WCl5 (C2/m): calculated and measured properties

Density
- lab: 3.875 g/cm³
- lab: 3.88 g/cm³ (298 K)
- calculated, r²SCAN+U+rVV10: 3.93 g/cm³

Formation energy
- lab: -512.96 kJ/mol, or -0.88608 eV/atom (formation enthalpy, single crystal, 298.15 K, from gas enthalpy less sublimation heat, uncertainty 41.8, vapour pressure)
- calculated, r²SCAN+U+rVV10: -0.957 eV/atom